Calculated properties

Within r²SCAN, against HSE06's band edges, a sodium interstitial defect in ZrMoO5 (C2/c, #15) is found to have a donor ionization energy of 0.82 eV and an ionization energy of the deepest defect level, measured from the nearer band edge of 0.82 eV.